DFT results

DD-PBE0 on HSE06 geometries run on ferroelectric orthorhombic HfO₂, magnesium–vacancy defect pair (Mg_Hf–V_O), charge -1, spin 1/2, on the O site with 3 Hf at a mean 2.10 Å, about C1 symmetry, nucleus: Hf with 6 O at 2.01 to 2.23 Å, 3.56 Å from the atom with the most spin (remark: the electron may be partly the host's own) finished: atomic spin population (Voronoi partitioning) = 0.202 electrons
r2SCAN on HSE06 geometries run on Si, bismuth–platinum defect pair (Bi_Si–Pt_Si), charge 0, spin 1/2, about Cs symmetry, nucleus: Si with 3 Si at 2.32 to 2.35 Å and 1 Pt at 2.33 Å, 2.33 Å from the atom with the most spin (remark: the ground state is unsure) finished: atomic spin population (Voronoi partitioning) = 0.059 electrons